TaV3B8 (P6/mmm), ion: B, by: vacancy, directions: 1
functional: a learned potential (on structures that it relaxed and DFT didn't)
MLIP energy barrier for boron migration via the vacancy mechanism: 1.23 eV